Computed values

Task: estimate the PBE+SOC result for the (11-20) surface plane of hexagonal GaSe (gallium selenide) (P63/mmc) (5.8 Å thick layer).
Answer: electronic DOS in a window of about ±0.4 eV centered on the Fermi energy 0.314 states/eV per atom

Q: What does LAK give for the (111) surface of SnF2 (Fm-3m) (10.0 Å film) (remark: doubtful: it includes the strain energy of another functional's geometry)?
A: The surface energy γ is 0.15 J/m².

Task: estimate the DFT (r2SCAN) result for monoclinic In2AlScO6 (Cm).
Answer: electron effective mass 0.33 m_0

Task: estimate the DFT (PBEsol) result for CdZn2In2O6 (R3m).
Answer: Voigt–Reuss–Hill shear modulus 34.95 GPa, modulus of elasticity (Hill average) 96.72 GPa, elastic stiffness constant C11 196.7 GPa and elastic stiffness constant C12 132.8 GPa

Task: estimate the DFT (PBEsol) result for a molybdenum substitutional on hafnium in monoclinic Hf2Al4C5 (C2/m) (1 out of 6) (remark: doubtful: it includes the strain energy of another functional's geometry).
Answer: energy of substitution 2.31 eV

Task: estimate the DFT (PBE) result for trigonal FeMnTe2 (P-3m1).
Answer: unit-cell parameter a 4.146 Å, unit-cell parameter c 5.327 Å, ρ_calc 7.662 g/cc, mean nearest-neighbour (NN) spacing 2.669 Å and shortest nearest-neighbor distance 2.664 Å

Task: estimate the DFT (LDA) result for tetragonal Si4C2SnGe (I-4) (remark: doubtful: the gap is so narrow that the bands may be crossed or inverted).
Answer: calculated energy band gap 0.05 eV

Task: estimate the GW (G₀W₀@PBE) result for monoclinic In3Al3P4As2 (Cm).
Answer: calculated energy band gap 2.00 eV

Task: estimate the RPBE result for the (110) surface of InBi (F-43m) (9.7 Å film).
Answer: calculated energy band gap 0.19 eV

Q: What does DFT (PBE) give for the (11-20) surface plane of trigonal AlGa2As3 (P3m1) (6.1 Å thick layer)?
A: The CBM depth below vacuum is 4.79 eV.

Task: estimate the r²SCAN+rVV10 result for S substituting for I in Cs2SnI6 (Fm-3m) (1 in 24).
Answer: total spin magnetic moment of the cell 1 μB and maximum site-projected spin moment 0.444 μB

Q: What does DFT (PBE) give for the (010) surface plane of orthorhombic NiPt5Ge3Si (Amm2) (5.2 Å thick layer) (remark: doubtful: it includes the strain energy of another functional's geometry)?
A: The surface energy γ is 1.17 J/m².